Computed values

r²SCAN gives a Zn atom (with a share of the trapped electrons; neighbours O at 1.97, 2.17 and 2.19 Å; nearest metal Zn at 2.43 Å; 3.58 Å from the defect) at interstitial H (charge -1; as a hydroxyl; nearest metals Zn at 2.6 Å, In at 2.8 Å, Ga at 2.9 Å, Ga at 2.9 Å and In at 3.1 Å) in amorphous InGaZnO$_4$ with a low mass density of 5.53 g cm⁻³ (remark: not checked against measurements; a learned potential made the glass; it may ionize in a larger cell; metals trap two of the electrons, and in HSE06 such forms are almost never as stable as charge +1; without the cell's charged background, about 0.2 eV higher per unit of positive charge; with the core hole its sign may differ) an initial-state Zn 1s binding-energy shift (relative to its element's mean in the defect-free film) of 0.15 eV and an initial-state Zn 1s binding-energy shift (relative to the same atom without the defect) of 0.13 eV.